Relaxed structures from a DFT study of the etch step (*N)3SiF + HF(g) + HF(g) → (*N)2SiF2 + *NH + HF(g) (HF breaking the Si-N back bond, with a second HF as the proton's relay) on β-Si3N4(10-10) with 4.5 NH2 and 4.5 NH per nm²

They can include metastable forms, forms that only their symmetry keeps from distorting, and reference structures, such as a clean host or a free molecule. Many lattices were held, and may come from another functional. Learned potentials proposed many of the starting structures, and made any amorphous part.

A slab (3 F, 30 H, 53 N and 36 Si atoms), relaxed in r2SCAN+rVV10 with the first 48 atoms held:
122
Lattice="11.5584 0 0 -1.5723 11.451 0 0 0 25" pbc="T T F"
H 10.957 0.417 6
H 8.768 2.325 6
H 6.58 4.234 6
H 4.391 6.142 6
H 2.203 8.051 6
H 0.014 9.96 6
H 4.838 0.961 7.159
H 2.649 2.869 7.159
H 0.461 4.778 7.159
H 9.831 6.686 7.159
H 7.642 8.595 7.159
H 5.454 10.504 7.159
Si 10.872 0.317 7.477
Si 8.683 2.225 7.477
Si 6.495 4.134 7.477
Si 4.306 6.042 7.477
Si 2.118 7.951 7.477
Si -0.071 9.859 7.477
N 5.232 0.477 7.955
N 9.247 0.663 7.975
N 3.044 2.386 7.955
N 7.058 2.571 7.975
N 0.855 4.294 7.955
N 4.87 4.48 7.975
N 10.225 6.203 7.955
N 2.681 6.388 7.975
N 8.037 8.111 7.955
N 0.493 8.297 7.975
N 5.848 10.02 7.955
N 9.863 10.205 7.975
N 0.355 1.511 8.179
N 9.725 3.42 8.179
N 7.536 5.328 8.179
N 5.348 7.237 8.179
N 3.159 9.145 8.179
N 0.971 11.054 8.179
Si 1.998 1.187 8.629
Si -0.191 3.095 8.629
Si 9.18 5.003 8.629
Si 6.991 6.912 8.629
Si 4.803 8.82 8.629
Si 2.614 10.729 8.629
Si 6.138 1.516 8.997
Si 3.95 3.425 8.997
Si 1.761 5.333 8.997
Si -0.427 7.242 8.997
Si 8.943 9.15 8.997
Si 6.754 11.059 8.997
N 7.249 0.597 9.946
N 5.06 2.508 9.948
N 2.871 4.414 9.946
N 0.689 6.34 9.952
N 10.072 8.237 9.965
N 7.87 10.139 9.952
N 2.123 1.277 10.349
N 4.936 8.907 10.349
N 2.749 10.826 10.348
N -0.073 3.174 10.353
N 9.298 5.086 10.353
N 7.097 6.982 10.352
Si 3.247 0.365 11.29
Si 1.042 2.25 11.307
Si 10.402 4.146 11.305
Si 8.213 6.055 11.303
Si 6.038 7.976 11.307
Si 3.872 9.902 11.286
Si 7.369 0.727 11.676
Si 5.182 2.637 11.678
Si 2.994 4.521 11.676
Si 0.803 6.405 11.672
Si 10.138 8.354 11.697
Si 7.984 10.268 11.686
N 6.811 2.299 12.147
N 2.43 6.096 12.144
N 8.998 0.39 12.155
N 4.626 4.212 12.157
N 9.619 9.929 12.183
N 0.142 1.201 12.344
N 4.135 1.424 12.298
N 1.949 3.316 12.299
N -0.243 5.214 12.283
N 9.106 7.138 12.284
N 0.22 7.967 12.3
N 2.947 8.83 12.292
N 6.932 9.056 12.298
N 0.757 10.739 12.299
N 4.749 10.965 12.302
N 9.512 3.116 12.365
N 7.324 5.026 12.368
N 5.13 6.948 12.371
Si 3.498 7.267 12.822
Si 1.356 9.221 12.755
Si 10.083 1.548 12.855
Si 7.887 3.454 12.859
Si 5.704 5.373 12.868
Si -0.849 11.111 12.872
H 4.415 1.03 13.187
H 2.243 2.907 13.177
H -0.034 4.87 13.211
H 7.171 8.69 13.211
H 5.074 10.547 13.165
H 9.081 6.922 13.273
H -0.112 7.376 13.775
F 1.356 9.168 14.366
N 3.342 7.055 14.525
N 10.087 1.295 14.554
N 7.836 3.177 14.557
N 5.674 5.17 14.575
N -0.747 11.042 14.573
F -0.21 6.976 14.685
H 6.9 3.294 14.936
H 2.396 6.93 14.865
H 9.216 1.582 14.992
H 10.868 1.714 15.046
H 4.816 5.51 15.001
H -0.08 10.424 15.007
H 8.449 3.799 15.077
H 6.473 5.565 15.06
H 9.981 6.351 15.056
H 3.8 7.741 15.115
H 9.946 11.11 15.09
F 9.1 6.007 15.17

A slab (3 F, 30 H, 53 N and 36 Si atoms), relaxed in r2SCAN+rVV10 with the first 48 atoms held:
122
Lattice="11.5584 0 0 -1.5723 11.451 0 0 0 25" pbc="T T F"
H 10.957 0.417 6
H 8.768 2.325 6
H 6.58 4.234 6
H 4.391 6.142 6
H 2.203 8.051 6
H 0.014 9.96 6
H 4.838 0.961 7.159
H 2.649 2.869 7.159
H 0.461 4.778 7.159
H 9.831 6.686 7.159
H 7.642 8.595 7.159
H 5.454 10.504 7.159
Si 10.872 0.317 7.477
Si 8.683 2.225 7.477
Si 6.495 4.134 7.477
Si 4.306 6.042 7.477
Si 2.118 7.951 7.477
Si -0.071 9.859 7.477
N 5.232 0.477 7.955
N 9.247 0.663 7.975
N 3.044 2.386 7.955
N 7.058 2.571 7.975
N 0.855 4.294 7.955
N 4.87 4.48 7.975
N 10.225 6.203 7.955
N 2.681 6.388 7.975
N 8.037 8.111 7.955
N 0.493 8.297 7.975
N 5.848 10.02 7.955
N 9.863 10.205 7.975
N 0.355 1.511 8.179
N 9.725 3.42 8.179
N 7.536 5.328 8.179
N 5.348 7.237 8.179
N 3.159 9.145 8.179
N 0.971 11.054 8.179
Si 1.998 1.187 8.629
Si -0.191 3.095 8.629
Si 9.18 5.003 8.629
Si 6.991 6.912 8.629
Si 4.803 8.82 8.629
Si 2.614 10.729 8.629
Si 6.138 1.516 8.997
Si 3.95 3.425 8.997
Si 1.761 5.333 8.997
Si -0.427 7.242 8.997
Si 8.943 9.15 8.997
Si 6.754 11.059 8.997
N 7.248 0.597 9.946
N 5.061 2.508 9.947
N 2.871 4.414 9.946
N 0.69 6.339 9.952
N 10.073 8.237 9.965
N 7.87 10.139 9.951
N 2.123 1.278 10.349
N 4.937 8.907 10.349
N 2.749 10.826 10.348
N -0.074 3.174 10.354
N 9.297 5.084 10.354
N 7.1 6.984 10.353
Si 3.248 0.367 11.29
Si 1.043 2.252 11.308
Si 10.403 4.147 11.306
Si 8.215 6.057 11.305
Si 6.041 7.979 11.309
Si 3.873 9.904 11.286
Si 7.37 0.729 11.674
Si 5.184 2.64 11.677
Si 2.995 4.524 11.675
Si 0.805 6.407 11.671
Si 10.14 8.356 11.697
Si 7.987 10.271 11.683
N 9 0.394 12.147
N 6.814 2.302 12.146
N 2.433 6.099 12.142
N 4.629 4.216 12.154
N 9.621 9.933 12.18
N 0.145 1.204 12.348
N 4.138 1.427 12.297
N 1.952 3.319 12.297
N -0.242 5.217 12.282
N 9.109 7.14 12.285
N 0.222 7.969 12.298
N 2.949 8.833 12.293
N 6.935 9.061 12.296
N 0.76 10.742 12.301
N 4.749 10.968 12.3
N 9.517 3.119 12.373
N 7.326 5.028 12.371
N 5.134 6.951 12.376
Si 3.5 7.269 12.822
Si 1.358 9.223 12.755
Si 10.084 1.546 12.854
Si 7.89 3.456 12.862
Si 5.706 5.375 12.869
Si -0.847 11.112 12.874
H 4.418 1.032 13.186
H 2.236 2.919 13.183
H -0.049 4.885 13.218
H 7.158 8.72 13.222
H 5.058 10.561 13.173
H 9.1 6.916 13.273
H -0.109 7.373 13.777
F 1.358 9.166 14.366
N 10.076 1.266 14.549
N 3.341 7.051 14.525
N 7.84 3.179 14.561
N 5.671 5.161 14.575
N -0.743 11.039 14.575
F -0.204 6.967 14.684
H 6.907 3.306 14.942
H 2.394 6.924 14.861
H 9.201 1.547 14.984
H 4.81 5.496 14.998
H -0.069 10.425 15.005
H 10.851 1.679 15.055
H 8.462 3.793 15.08
H 6.466 5.556 15.067
H 9.977 6.376 15.101
H 3.797 7.735 15.118
H 9.95 11.091 15.093
F 9.094 6.047 15.233

A slab (3 F, 30 H, 53 N and 36 Si atoms), relaxed in r2SCAN+rVV10 with the first 48 atoms held:
122
Lattice="11.5584 0 0 -1.5723 11.451 0 0 0 25" pbc="T T F"
H 10.957 0.417 6
H 8.768 2.325 6
H 6.58 4.234 6
H 4.391 6.142 6
H 2.203 8.051 6
H 0.014 9.96 6
H 4.838 0.961 7.159
H 2.649 2.869 7.159
H 0.461 4.778 7.159
H 9.831 6.686 7.159
H 7.642 8.595 7.159
H 5.454 10.504 7.159
Si 10.872 0.317 7.477
Si 8.683 2.225 7.477
Si 6.495 4.134 7.477
Si 4.306 6.042 7.477
Si 2.118 7.951 7.477
Si -0.071 9.859 7.477
N 5.232 0.477 7.955
N 9.247 0.663 7.975
N 3.044 2.386 7.955
N 7.058 2.571 7.975
N 0.855 4.294 7.955
N 4.87 4.48 7.975
N 10.225 6.203 7.955
N 2.681 6.388 7.975
N 8.037 8.111 7.955
N 0.493 8.297 7.975
N 5.848 10.02 7.955
N 9.863 10.205 7.975
N 0.355 1.511 8.179
N 9.725 3.42 8.179
N 7.536 5.328 8.179
N 5.348 7.237 8.179
N 3.159 9.145 8.179
N 0.971 11.054 8.179
Si 1.998 1.187 8.629
Si -0.191 3.095 8.629
Si 9.18 5.003 8.629
Si 6.991 6.912 8.629
Si 4.803 8.82 8.629
Si 2.614 10.729 8.629
Si 6.138 1.516 8.997
Si 3.95 3.425 8.997
Si 1.761 5.333 8.997
Si -0.427 7.242 8.997
Si 8.943 9.15 8.997
Si 6.754 11.059 8.997
N 7.248 0.595 9.949
N 5.06 2.505 9.945
N 2.872 4.417 9.949
N 0.694 6.341 9.958
N 10.07 8.235 9.963
N 7.869 10.138 9.954
N 2.123 1.283 10.348
N 7.1 6.986 10.348
N 4.931 8.904 10.347
N 2.746 10.829 10.345
N -0.076 3.177 10.352
N 9.298 5.089 10.353
Si 3.237 0.36 11.286
Si 1.038 2.252 11.304
Si 10.403 4.153 11.307
Si 8.211 6.057 11.3
Si 6.037 7.972 11.304
Si 3.861 9.896 11.282
Si 7.365 0.713 11.68
Si 5.171 2.616 11.672
Si 2.987 4.53 11.682
Si 0.818 6.406 11.685
Si 10.132 8.35 11.695
Si 7.98 10.265 11.688
N 8.994 0.388 12.164
N 6.799 2.283 12.157
N 4.616 4.183 12.155
N 2.45 6.106 12.178
N 9.613 9.925 12.184
N 0.134 1.202 12.336
N 4.128 1.408 12.309
N 1.947 3.315 12.296
N -0.233 5.212 12.286
N 9.102 7.134 12.283
N 0.208 7.963 12.294
N 2.92 8.827 12.264
N 6.925 9.056 12.29
N 0.742 10.736 12.285
N 4.736 10.957 12.304
N 9.501 3.122 12.361
N 7.312 5.025 12.361
N 5.136 6.927 12.351
Si 1.338 9.216 12.734
Si 7.873 3.453 12.845
Si 5.679 5.36 12.831
Si 10.079 1.553 12.853
Si 3.522 7.31 12.865
Si -0.857 11.111 12.867
H 4.498 0.939 13.127
H 2.227 2.911 13.181
H -0.043 4.879 13.222
H 5.029 10.544 13.182
H 9.024 6.968 13.277
H 7.054 8.774 13.253
H -0.183 7.395 13.782
F 1.337 9.163 14.348
N 7.815 3.172 14.545
N 5.478 5.211 14.538
N 10.102 1.314 14.555
N 3.533 7.422 14.562
N -0.748 11.052 14.569
F -0.353 7.049 14.698
H 6.901 2.989 14.933
H 5.069 4.361 14.893
H 9.252 1.643 15.004
H 10.908 1.713 15.022
H 9.889 6.332 15.044
H 4.013 6.673 15.044
H -0.094 10.415 14.995
H 8.287 3.868 15.113
H 6.22 5.533 15.146
H 2.728 7.767 15.061
H 9.944 11.119 15.085
F 9.028 5.943 15.172

A slab (3 F, 30 H, 53 N and 36 Si atoms), relaxed in r2SCAN+rVV10 with the first 48 atoms held:
122
Lattice="11.5584 0 0 -1.5723 11.451 0 0 0 25" pbc="T T F"
H 10.957 0.417 6
H 8.768 2.325 6
H 6.58 4.234 6
H 4.391 6.142 6
H 2.203 8.051 6
H 0.014 9.96 6
H 4.838 0.961 7.159
H 2.649 2.869 7.159
H 0.461 4.778 7.159
H 9.831 6.686 7.159
H 7.642 8.595 7.159
H 5.454 10.504 7.159
Si 10.872 0.317 7.477
Si 8.683 2.225 7.477
Si 6.495 4.134 7.477
Si 4.306 6.042 7.477
Si 2.118 7.951 7.477
Si -0.071 9.859 7.477
N 5.232 0.477 7.955
N 9.247 0.663 7.975
N 3.044 2.386 7.955
N 7.058 2.571 7.975
N 0.855 4.294 7.955
N 4.87 4.48 7.975
N 10.225 6.203 7.955
N 2.681 6.388 7.975
N 8.037 8.111 7.955
N 0.493 8.297 7.975
N 5.848 10.02 7.955
N 9.863 10.205 7.975
N 0.355 1.511 8.179
N 9.725 3.42 8.179
N 7.536 5.328 8.179
N 5.348 7.237 8.179
N 3.159 9.145 8.179
N 0.971 11.054 8.179
Si 1.998 1.187 8.629
Si -0.191 3.095 8.629
Si 9.18 5.003 8.629
Si 6.991 6.912 8.629
Si 4.803 8.82 8.629
Si 2.614 10.729 8.629
Si 6.138 1.516 8.997
Si 3.95 3.425 8.997
Si 1.761 5.333 8.997
Si -0.427 7.242 8.997
Si 8.943 9.15 8.997
Si 6.754 11.059 8.997
N 7.247 0.594 9.945
N 5.061 2.506 9.946
N 2.873 4.415 9.946
N 0.687 6.328 9.943
N 10.06 8.236 9.949
N 7.869 10.142 9.943
N 2.117 1.268 10.352
N -0.067 3.176 10.359
N 9.304 5.082 10.36
N 7.116 6.992 10.36
N 4.939 8.91 10.354
N 2.745 10.822 10.353
Si 3.259 0.375 11.3
Si 1.052 2.253 11.311
Si 10.419 4.159 11.313
Si 8.234 6.072 11.314
Si 6.055 7.992 11.313
Si 3.881 9.913 11.297
Si 7.381 0.738 11.67
Si 5.194 2.647 11.673
Si 3.003 4.538 11.671
Si 0.805 6.439 11.664
Si 10.167 8.367 11.677
Si 7.996 10.281 11.669
N 9.018 0.409 12.13
N 6.831 2.318 12.131
N 4.638 4.226 12.15
N 2.44 6.117 12.137
N 9.633 9.949 12.144
N 0.257 8.022 12.154
N 4.142 1.45 12.284
N 1.947 3.339 12.304
N -0.235 5.239 12.308
N 9.147 7.143 12.304
N 2.968 8.855 12.336
N 6.967 9.061 12.294
N 4.771 10.978 12.289
N 0.17 1.218 12.38
N 9.539 3.128 12.391
N 7.347 5.041 12.388
N 5.151 6.959 12.383
N 0.79 10.776 12.36
Si 1.34 9.209 12.721
Si 3.515 7.277 12.825
Si 10.098 1.546 12.858
Si 7.906 3.459 12.859
Si 5.717 5.38 12.864
Si -0.845 11.096 12.869
H 0.156 4.767 13.115
H 9.499 6.702 13.145
H 2.252 2.929 13.179
H 7.254 8.679 13.185
H 4.923 10.684 13.245
H 4.174 1.249 13.277
F 1.354 9.06 14.366
N 3.388 7.032 14.53
N -0.811 10.8 14.549
N 10.053 1.242 14.553
N 7.838 3.165 14.558
N 5.668 5.134 14.57
H 6.919 3.361 14.947
H 2.456 6.931 14.908
H 9.154 1.47 14.968
H 4.774 5.402 14.973
H 9.878 10.961 15.042
H 10.788 1.683 15.093
H 8.529 3.662 15.11
H 6.405 5.604 15.083
H 3.933 7.634 15.136
H 2.592 9.62 15.058
H -0.028 11.177 15.069
F 3.82 0.953 15.274
H 4.298 0.151 15.421
F 3.306 10.102 15.484

A slab (2 F, 29 H, 53 N and 36 Si atoms), relaxed in r2SCAN+rVV10 with the first 48 atoms held:
120
Lattice="11.5584 0 0 -1.5723 11.451 0 0 0 25" pbc="T T F"
H 10.957 0.417 6
H 8.768 2.325 6
H 6.58 4.234 6
H 4.391 6.142 6
H 2.203 8.051 6
H 0.014 9.96 6
H 4.838 0.961 7.159
H 2.649 2.869 7.159
H 0.461 4.778 7.159
H 9.831 6.686 7.159
H 7.642 8.595 7.159
H 5.454 10.504 7.159
Si 10.872 0.317 7.477
Si 8.683 2.225 7.477
Si 6.495 4.134 7.477
Si 4.306 6.042 7.477
Si 2.118 7.951 7.477
Si -0.071 9.859 7.477
N 5.232 0.477 7.955
N 9.247 0.663 7.975
N 3.044 2.386 7.955
N 7.058 2.571 7.975
N 0.855 4.294 7.955
N 4.87 4.48 7.975
N 10.225 6.203 7.955
N 2.681 6.388 7.975
N 8.037 8.111 7.955
N 0.493 8.297 7.975
N 5.848 10.02 7.955
N 9.863 10.205 7.975
N 0.355 1.511 8.179
N 9.725 3.42 8.179
N 7.536 5.328 8.179
N 5.348 7.237 8.179
N 3.159 9.145 8.179
N 0.971 11.054 8.179
Si 1.998 1.187 8.629
Si -0.191 3.095 8.629
Si 9.18 5.003 8.629
Si 6.991 6.912 8.629
Si 4.803 8.82 8.629
Si 2.614 10.729 8.629
Si 6.138 1.516 8.997
Si 3.95 3.425 8.997
Si 1.761 5.333 8.997
Si -0.427 7.242 8.997
Si 8.943 9.15 8.997
Si 6.754 11.059 8.997
N 7.258 0.603 9.941
N 5.063 2.51 9.941
N 2.872 4.417 9.944
N 0.686 6.331 9.94
N 10.058 8.231 9.94
N 7.87 10.143 9.944
N 2.113 1.251 10.361
N -0.071 3.158 10.363
N 9.302 5.087 10.365
N 7.096 6.99 10.361
N 4.916 8.898 10.361
N 2.744 10.817 10.359
Si 3.27 0.386 11.306
Si 1.051 2.243 11.325
Si 10.409 4.145 11.315
Si 8.206 6.062 11.312
Si 6.04 7.99 11.326
Si 3.898 9.928 11.307
Si 7.415 0.762 11.664
Si 5.213 2.665 11.662
Si 3.008 4.554 11.668
Si 0.798 6.414 11.656
Si 10.128 8.334 11.656
Si 8.003 10.291 11.672
N 9.048 0.419 12.141
N 6.843 2.331 12.125
N 4.64 4.237 12.139
N 2.443 6.142 12.131
N 9.647 9.927 12.138
N 0.167 7.934 12.174
N 4.169 1.467 12.278
N 1.957 3.345 12.296
N -0.222 5.195 12.322
N 9.083 7.138 12.327
N 6.971 9.066 12.288
N 4.803 11.007 12.269
N 0.189 1.197 12.409
N 9.526 3.122 12.383
N 7.324 5.035 12.383
N 5.134 6.972 12.408
N 3.049 8.953 12.495
N 0.857 10.845 12.482
Si 10.117 1.574 12.908
Si 7.905 3.469 12.867
Si 5.704 5.39 12.87
Si 3.492 7.313 12.862
Si -0.826 11.068 12.86
H 9.567 6.595 13.038
H 0.224 4.658 13.058
H 4.33 1.173 13.233
H 2.258 2.944 13.176
H 0.131 7.887 13.192
H 7.272 8.657 13.164
H 4.936 10.728 13.231
Si 1.885 9.824 13.395
F 2.675 10.776 14.431
F 1.133 8.902 14.472
N 10.136 1.518 14.614
N 7.847 3.206 14.564
N 5.643 5.139 14.579
N 3.335 7.022 14.561
N -0.997 10.818 14.561
H 2.396 6.86 14.898
H -1.313 9.91 14.868
H 10.694 0.757 14.988
H 6.954 3.447 14.983
H 4.753 5.442 14.967
H 9.235 1.6 15.067
H 8.602 3.621 15.097
H 6.384 5.613 15.085
H 3.793 7.678 15.184
H -0.281 11.162 15.187

A slab (2 F, 29 H, 53 N and 36 Si atoms), relaxed in r2SCAN+rVV10 with the first 48 atoms held:
120
Lattice="11.5584 0 0 -1.5723 11.451 0 0 0 25" pbc="T T F"
H 10.957 0.417 6
H 8.768 2.325 6
H 6.58 4.234 6
H 4.391 6.142 6
H 2.203 8.051 6
H 0.014 9.96 6
H 4.838 0.961 7.159
H 2.649 2.869 7.159
H 0.461 4.778 7.159
H 9.831 6.686 7.159
H 7.642 8.595 7.159
H 5.454 10.504 7.159
Si 10.872 0.317 7.477
Si 8.683 2.225 7.477
Si 6.495 4.134 7.477
Si 4.306 6.042 7.477
Si 2.118 7.951 7.477
Si -0.071 9.859 7.477
N 5.232 0.477 7.955
N 9.247 0.663 7.975
N 3.044 2.386 7.955
N 7.058 2.571 7.975
N 0.855 4.294 7.955
N 4.87 4.48 7.975
N 10.225 6.203 7.955
N 2.681 6.388 7.975
N 8.037 8.111 7.955
N 0.493 8.297 7.975
N 5.848 10.02 7.955
N 9.863 10.205 7.975
N 0.355 1.511 8.179
N 9.725 3.42 8.179
N 7.536 5.328 8.179
N 5.348 7.237 8.179
N 3.159 9.145 8.179
N 0.971 11.054 8.179
Si 1.998 1.187 8.629
Si -0.191 3.095 8.629
Si 9.18 5.003 8.629
Si 6.991 6.912 8.629
Si 4.803 8.82 8.629
Si 2.614 10.729 8.629
Si 6.138 1.516 8.997
Si 3.95 3.425 8.997
Si 1.761 5.333 8.997
Si -0.427 7.242 8.997
Si 8.943 9.15 8.997
Si 6.754 11.059 8.997
N 7.254 0.602 9.936
N 5.065 2.512 9.94
N 2.875 4.419 9.943
N 0.688 6.334 9.94
N 10.057 8.231 9.942
N 7.867 10.14 9.94
N 2.116 1.248 10.364
N -0.066 3.161 10.364
N 9.303 5.082 10.367
N 7.099 6.986 10.361
N 4.919 8.893 10.361
N 2.743 10.813 10.361
Si 3.27 0.379 11.314
Si 1.057 2.245 11.324
Si 10.419 4.15 11.318
Si 8.214 6.065 11.315
Si 6.047 7.99 11.327
Si 3.899 9.922 11.306
Si 7.405 0.76 11.655
Si 5.213 2.667 11.661
Si 3.011 4.56 11.666
Si 0.8 6.425 11.658
Si 10.132 8.35 11.661
Si 8.007 10.289 11.664
N 9.037 0.419 12.114
N 6.847 2.333 12.122
N 4.645 4.239 12.137
N 2.447 6.146 12.128
N 9.65 9.95 12.126
N 0.168 7.943 12.178
N 4.17 1.469 12.282
N 1.966 3.345 12.303
N -0.208 5.195 12.324
N 9.083 7.151 12.318
N 6.97 9.073 12.287
N 4.796 11.009 12.267
N 0.192 1.206 12.408
N 9.544 3.12 12.399
N 7.338 5.035 12.393
N 5.145 6.969 12.411
N 3.061 8.947 12.494
N 0.868 10.839 12.498
Si 10.114 1.541 12.867
Si 7.914 3.464 12.866
Si 5.712 5.387 12.872
Si 3.502 7.309 12.863
Si -0.812 11.067 12.887
H 0.277 4.643 13.024
H 2.341 2.894 13.13
H 9.508 6.658 13.096
H 4.363 1.152 13.223
H 0.13 7.913 13.198
H 7.264 8.683 13.174
H 4.945 10.718 13.224
Si 1.9 9.813 13.405
F 2.693 10.775 14.43
F 1.197 8.861 14.477
N 10.035 1.233 14.561
N 7.845 3.186 14.569
N 5.649 5.125 14.579
N 3.36 7.006 14.562
N -0.88 10.74 14.566
H 2.415 6.906 14.906
H 9.137 1.491 14.962
H 6.935 3.415 14.96
H 4.753 5.42 14.961
H 9.767 10.865 14.989
H 10.775 1.65 15.112
H 8.555 3.676 15.103
H 6.379 5.611 15.09
H 3.852 7.648 15.173
H -0.168 11.136 15.166

A slab (2 F, 29 H, 53 N and 36 Si atoms), relaxed in r2SCAN+rVV10 with the first 48 atoms held:
120
Lattice="11.5584 0 0 -1.5723 11.451 0 0 0 25" pbc="T T F"
H 10.956 0.417 6
H 8.768 2.326 6
H 6.58 4.234 6
H 4.391 6.142 6
H 2.203 8.051 6
H 0.014 9.96 6
H 4.838 0.961 7.159
H 2.649 2.87 7.159
H 0.461 4.778 7.159
H 9.831 6.686 7.159
H 7.642 8.595 7.159
H 5.454 10.504 7.159
Si 10.872 0.317 7.477
Si 8.683 2.225 7.477
Si 6.495 4.134 7.477
Si 4.306 6.042 7.477
Si 2.118 7.951 7.477
Si -0.071 9.859 7.477
N 5.232 0.477 7.956
N 9.247 0.663 7.975
N 3.044 2.386 7.956
N 7.058 2.571 7.975
N 0.855 4.294 7.956
N 4.87 4.48 7.975
N 10.225 6.203 7.956
N 2.681 6.388 7.975
N 8.037 8.111 7.956
N 0.493 8.297 7.975
N 5.848 10.02 7.956
N 9.863 10.205 7.975
N 0.355 1.511 8.179
N 9.725 3.42 8.179
N 7.536 5.328 8.179
N 5.348 7.237 8.179
N 3.159 9.145 8.179
N 0.971 11.054 8.179
Si 1.998 1.186 8.629
Si -0.19 3.095 8.629
Si 9.18 5.004 8.629
Si 6.991 6.912 8.629
Si 4.802 8.82 8.629
Si 2.614 10.729 8.629
Si 6.138 1.516 8.997
Si 3.95 3.425 8.997
Si 1.761 5.333 8.997
Si -0.427 7.242 8.997
Si 8.943 9.15 8.997
Si 6.754 11.059 8.997
N 7.258 0.605 9.938
N 5.067 2.512 9.94
N 2.878 4.419 9.941
N 0.69 6.316 9.927
N 10.043 8.229 9.931
N 7.871 10.146 9.942
N 2.114 1.253 10.369
N -0.063 3.174 10.368
N 9.307 5.094 10.365
N 7.107 7 10.367
N 4.917 8.903 10.366
N 2.739 10.816 10.364
Si 3.277 0.397 11.32
Si 1.067 2.268 11.332
Si 10.435 4.182 11.319
Si 8.243 6.095 11.321
Si 6.061 8.011 11.331
Si 3.909 9.944 11.313
Si 0.82 6.454 11.645
H 0.841 8.722 11.585
Si 7.424 0.781 11.654
Si 5.227 2.686 11.658
Si 3.028 4.582 11.659
Si 10.17 8.38 11.653
Si 8.037 10.311 11.663
N 0.25 8.025 12.04
N 9.06 0.444 12.118
N 6.868 2.362 12.111
N 4.667 4.266 12.125
N 2.472 6.177 12.104
N 9.694 9.986 12.105
N 4.184 1.487 12.278
N 1.976 3.376 12.295
N -0.215 5.266 12.312
N 9.15 7.175 12.305
N 6.993 9.097 12.282
N 4.813 11.03 12.268
N 0.208 1.241 12.437
N 9.564 3.161 12.415
N 7.363 5.08 12.417
N 5.158 7.005 12.433
N 3.056 8.98 12.514
N 0.887 10.841 12.508
Si 10.126 1.577 12.877
Si 7.927 3.496 12.871
Si 5.725 5.416 12.876
Si 3.507 7.335 12.873
Si -0.795 11.111 12.921
H 0.164 4.798 13.127
H 4.307 1.223 13.248
H 2.256 2.987 13.187
H 9.446 6.778 13.187
H 7.189 8.773 13.22
H 4.929 10.769 13.237
Si 1.936 9.873 13.464
F 1.166 8.962 14.519
F 2.764 10.823 14.456
N 10.046 1.296 14.577
N 7.835 3.201 14.57
N 5.637 5.139 14.58
N 3.33 7.026 14.566
N -0.847 10.977 14.629
H 6.917 3.423 14.948
H 2.372 6.939 14.882
H 9.136 1.522 14.968
H 4.731 5.412 14.955
H -0.454 10.146 15.046
H 9.8 11.183 15.024
H 10.764 1.763 15.12
H 8.531 3.691 15.121
H 6.352 5.625 15.112
H 3.818 7.651 15.197

A slab (3 F, 30 H, 53 N and 36 Si atoms), relaxed in r2SCAN+rVV10 with the first 48 atoms held:
122
Lattice="11.5584 0 0 -1.5723 11.451 0 0 0 25" pbc="T T F"
H 10.957 0.417 6
H 8.768 2.325 6
H 6.58 4.234 6
H 4.391 6.142 6
H 2.203 8.051 6
H 0.014 9.96 6
H 4.838 0.961 7.159
H 2.649 2.869 7.159
H 0.461 4.778 7.159
H 9.831 6.686 7.159
H 7.642 8.595 7.159
H 5.454 10.504 7.159
Si 10.872 0.317 7.477
Si 8.683 2.225 7.477
Si 6.495 4.134 7.477
Si 4.306 6.042 7.477
Si 2.118 7.951 7.477
Si -0.071 9.859 7.477
N 5.232 0.477 7.955
N 9.247 0.663 7.975
N 3.044 2.386 7.955
N 7.058 2.571 7.975
N 0.855 4.294 7.955
N 4.87 4.48 7.975
N 10.225 6.203 7.955
N 2.681 6.388 7.975
N 8.037 8.111 7.955
N 0.493 8.297 7.975
N 5.848 10.02 7.955
N 9.863 10.205 7.975
N 0.355 1.511 8.179
N 9.725 3.42 8.179
N 7.536 5.328 8.179
N 5.348 7.237 8.179
N 3.159 9.145 8.179
N 0.971 11.054 8.179
Si 1.998 1.187 8.629
Si -0.191 3.095 8.629
Si 9.18 5.003 8.629
Si 6.991 6.912 8.629
Si 4.803 8.82 8.629
Si 2.614 10.729 8.629
Si 6.138 1.516 8.997
Si 3.95 3.425 8.997
Si 1.761 5.333 8.997
Si -0.427 7.242 8.997
Si 8.943 9.15 8.997
Si 6.754 11.059 8.997
N 7.254 0.6 9.949
N 5.061 2.509 9.945
N 2.871 4.414 9.945
N 7.867 10.138 9.949
N 0.691 6.34 9.954
N 10.075 8.235 9.959
N 2.749 10.828 10.349
N 2.123 1.28 10.351
N -0.076 3.171 10.355
N 9.293 5.086 10.353
N 7.091 6.982 10.353
N 4.932 8.907 10.351
Si 3.256 0.379 11.292
Si 1.046 2.253 11.313
Si 10.406 4.152 11.307
Si 8.213 6.059 11.304
Si 6.041 7.983 11.311
Si 3.876 9.912 11.291
Si 7.387 0.742 11.68
Si 5.192 2.647 11.674
Si 2.999 4.532 11.672
Si 0.81 6.414 11.674
Si 10.142 8.352 11.684
Si 7.981 10.281 11.678
N 6.822 2.316 12.141
N 4.635 4.225 12.145
N 2.442 6.111 12.14
N 9.021 0.408 12.162
N 9.616 9.926 12.151
N 4.151 1.433 12.296
N 1.959 3.326 12.284
N -0.236 5.224 12.274
N 9.115 7.14 12.277
N 0.228 7.984 12.3
N 2.954 8.85 12.312
N 6.94 9.065 12.293
N 0.772 10.768 12.326
N 4.762 10.979 12.297
N 0.165 1.203 12.374
N 9.516 3.129 12.371
N 7.328 5.043 12.386
N 5.139 6.963 12.39
Si 3.502 7.281 12.83
Si 1.361 9.238 12.784
Si -0.862 11.084 12.84
Si 10.103 1.579 12.899
Si 7.896 3.466 12.864
Si 5.703 5.381 12.868
H 4.443 1.035 13.179
H 2.111 3.032 13.239
H 7.113 8.768 13.245
H 5.042 10.59 13.188
H -0.196 5.005 13.26
H 8.948 7.091 13.273
H -0.166 7.42 13.747
F 1.366 9.168 14.39
N 3.34 7.052 14.532
N -0.939 10.808 14.531
N 10.169 1.521 14.6
N 7.855 3.191 14.558
N 5.651 5.148 14.576
F -0.379 7.041 14.652
H 2.39 6.941 14.868
H 10.038 10.054 14.872
H 10.826 0.847 14.981
H 6.965 3.422 14.989
H 4.762 5.443 14.974
H 9.296 1.556 15.106
H 8.612 3.606 15.089
H 6.395 5.62 15.08
H 3.804 7.728 15.128
H 9.86 7.693 15.131
H -0.112 10.907 15.099
F 9.012 8.115 15.242
